Computed values

HSE06 predicts that a Pd-for-Au substitution (5-fold site) in Sr2Au3Ga4Bi (C222, no. 21) (1 in 9) has an energy of substitution of -0.53 eV.